According to r²SCAN, Lu2RaSe4 (No. 62) has a mass density of 7.36 g/cm³, an energy above the lowest-energy combination of other phases of -57 meV/atom and a cohesive energy of 5.08 eV/atom.
According to r2SCAN+rVV10, LiO6SbSnZn (No. 34) has an energy separation to the next conduction band at the CBM of 2.51 eV, a minimum energy spacing between the highest and second-highest valence bands near the band edge of 0.00 eV, a lowest hole effective mass in any crystal direction of 3.55 m0, a maximum eigenvalue of the hole effective-mass tensor of 16.3 m0, an absolute VBM offset between spin channels of 0.00 eV and an energy separation to the next band at the valence band maximum of 0.13 eV.
According to r²SCAN, a (10-14)-oriented C2Mo2O2W surface (No. 166) has an E_vac − EF of 5.4 eV.
At the r²SCAN level, AlBr6NiTl (No. 2) shows a mean atomic volume of 33 Å³ per atom.
At the r²SCAN level, La7N14NaZr6 (No. 148) shows a magnetic moment of 0.0 μB per atom.
According to HSE, C4H4O4N4 (No. 33) has a theoretical smallest direct gap of 3.38 eV.
According to GGA-PBEsol, La3N9Ti2Zr4 (No. 12) has a mean atomic volume of 13 Å³ per atom.
At the r²SCAN level, the (010) surface of BeAl2SiN4 (Pc) shows a surface energy of 1.9 J/m².
According to r²SCAN, a (110)-oriented Co6TiW surface (No. 225) has a surface energy of 2.9 J/m².
According to r²SCAN, the (100) surface of SrCaSiO4 (Pnma) has an IP of 3.9 eV.
According to r2SCAN+rVV10, NaSb2Te2 (No. 71) has a shear modulus μ of 21 GPa and a Young's modulus E of 54 GPa.
According to r²SCAN, a (110)-oriented Fe4SiSnTi2 surface (No. 123) has a surface energy of 2.3 J/m².
According to r²SCAN, Be3Li10O8 (No. 13) has a compression modulus of 86 GPa.
At the revTPSS level, As6Ru7Ti4 (No. 229) shows a magnetic moment of 0.0 μB per atom.
According to r²SCAN, GeNi2Si3 (No. 115) has a mass density of 5.59 g/cm³, an energy above the lowest-energy combination of other phases of 70 meV/atom, a cohesive energy of 4.80 eV/atom and a density of states at the Fermi level of 0.29 per eV per atom.
At the r²SCAN level, the (100) surface of K3LuF6 (Ia-3) shows a surface energy of 0.4 J/m².